{"compound": "Mn2RhAu", "space_group": "No. 47", "method": "r²SCAN", "magnetic moment [μB/atom]": 0.00}